First-principles data

GGA-PBEsol predicts that nitrogen at the sigma-3 (110) CSL twist boundary of body-centred cubic W (one solute atom per 0.85 nm²) (remark: the same calculation in r2SCAN missed its lab check) has an E_seg,min (from a bulk W interstitial site, negative if bound) of -1.67 eV.
GGA-PBEsol predicts that C segregated to the coincidence interface between W(001) and TiN(001) (one solute atom per 0.80 nm², matched at 8:9 surface cells, rotated by 45°, TiN strained by -0.2% and -0.2%) (remark: not checked against measurements; an idealized interface, with no sites tried inside the TiN) has an E_seg,min (from a bulk W interstitial site, negative if bound) of -2.55 eV.